Simulation summary

At the DFT-PBEsol level, a V_La^{0} center (next to 4 La and 12 Ni) in Ni8ScLa3 (space group Cm) (36-atom cell, from the pure elements) shows a formation energy of 0.17 eV.

At the r2SCAN+rVV10 level, a neutral F vacancy (site 3 of 3) in InCrGaF6 (space group C2) (27-atom cell, from the pure elements) (remark: doubtful: it includes the strain energy of another functional's geometry) shows a formation energy of 4.61 eV.

At the DFT (LDA) level, a Hg_S^{0} center (site 1 of 4) in Zn5HgS4Se2 (space group P1) (24-atom cell, from the pure elements) (remark: doubtful: it includes the strain energy of another functional's geometry) shows a formation energy of 4.00 eV.

At the PET-MAD-S 1.6 (machine-learned potential) level, a neutral Ru vacancy in LaRu2Zn2C (space group P4/mmm) (24-atom cell, from the pure elements) shows a formation energy of 2.17 eV.

At the DFT (LDA) level, a Cu_i^{0} center in MoSi2O6 (space group C2/c) (36-atom cell, from the pure elements) (remark: doubtful: it includes the strain energy of another functional's geometry) shows a formation energy of 1.05 eV.

At the DFT-PBEsol level, a neutral Te vacancy (site 2 of 2) in Y8As3Te4Se (space group R-3m) (32-atom cell, from the pure elements) shows a formation energy of 3.55 eV.

According to WC, a V_Hg^{0} center (site 3 of 4) in Hg4Mg2Se3Te3 (space group P1) (36-atom cell, from the pure elements) (remark: doubtful: it includes the strain energy of another functional's geometry) has a formation energy of 2.25 eV.

According to DFT-PBEsol, an O_i^{0} center in VMo2WS8 (space group P-6m2) (36-atom cell, from the pure elements) (remark: doubtful: it includes the strain energy of another functional's geometry) has a formation energy of 1.04 eV.